{"formula": "tetragonal NbSc2Ba5O9Br2", "sg": "No. 99", "xc": "r2SCAN", "energy of formation [eV per atom]": -3.17}
{"formula": "monoclinic CdMgCaTe3", "sg": "No. 9", "xc": "r2SCAN+rVV10", "energy of formation [eV per atom]": -1.04}
{"formula": "monoclinic Ba8V15ReO64Se8", "sg": "No. 6", "xc": "r2SCAN", "energy of formation [eV per atom]": -2.29}
{"formula": "CaAl2O4", "sg": "P21/m", "expt.": "CaAl2O4 (orthorhombic): formation enthalpy = -2326 kJ/mol, or -3.444 eV/atom", "xc": "HSE06", "energy of formation [eV per atom]": -3.03}
{"formula": "hexagonal GaInTe2", "sg": "No. 187", "xc": "optB86b-vdW", "energy of formation [eV per atom]": -0.29}
{"formula": "FeSi64", "sg": "P-43m", "xc": "r2SCAN", "energy of formation [eV per atom]": 0.02}
{"formula": "monoclinic HfInAgS4", "sg": "No. 10", "xc": "r2SCAN+rVV10", "energy of formation [eV per atom]": -1.05}
{"formula": "orthorhombic SnCdSe2", "sg": "No. 36", "xc": "r2SCAN", "energy of formation [eV per atom]": -0.55}
{"formula": "Na6LiAl3Ge2O12", "sg": "P2/m", "xc": "r2SCAN", "energy of formation [eV per atom]": -2.36}
{"formula": "orthorhombic CaTiO3", "sg": "Pnma", "expt.": "formation enthalpy = -1661 kJ/mol (perovskite, 298.15 K)", "xc": "r2SCAN", "energy of formation [eV per atom]": -3.45}
{"formula": "Sc4Ag2GaAl", "sg": "P4/mmm", "xc": "r2SCAN", "energy of formation [eV per atom]": -0.43}
{"formula": "tetragonal CoErSi", "sg": "No. 129", "xc": "r2SCAN", "energy of formation [eV per atom]": -0.74}
{"formula": "orthorhombic AuPr18Cs17S36", "sg": "No. 38", "xc": "HSEsol", "energy of formation [eV per atom]": -1.98}
{"formula": "monoclinic Cs2BeAlTiO8As", "sg": "No. 4", "xc": "r2SCAN", "energy of formation [eV per atom]": -2.57}
{"formula": "trigonal Ti2Al2S7", "sg": "No. 164", "xc": "vdW-DF3-opt2", "energy of formation [eV per atom]": -1.27}
{"formula": "tetragonal Co2CaP2", "sg": "No. 139", "xc": "r2SCAN", "energy of formation [eV per atom]": -0.86}
{"formula": "orthorhombic Ni4Ta3Si2", "sg": "No. 63", "xc": "r2SCAN", "energy of formation [eV per atom]": -0.59}
{"formula": "Re5CN", "sg": "P-3m1", "xc": "r2SCAN", "energy of formation [eV per atom]": -0.09}
{"formula": "LaTaO4", "sg": "P2/c", "xc": "r2SCAN", "energy of formation [eV per atom]": -3.53}
{"formula": "WTe3O12", "sg": "P-1", "xc": "r2SCANh", "energy of formation [eV per atom]": -1.24}
{"formula": "tetragonal AlIn2Cs3Te6", "sg": "No. 140", "xc": "r2SCAN+rVV10", "energy of formation [eV per atom]": -0.94}
{"formula": "hexagonal PtW3C2", "sg": "No. 187", "xc": "r2SCAN", "energy of formation [eV per atom]": -0.14}
{"formula": "orthorhombic BeSiAs2", "sg": "No. 33", "xc": "HSE06", "energy of formation [eV per atom]": -0.28}
{"formula": "tetragonal AlGa2Hf", "sg": "No. 139", "xc": "r2SCAN", "energy of formation [eV per atom]": -0.37}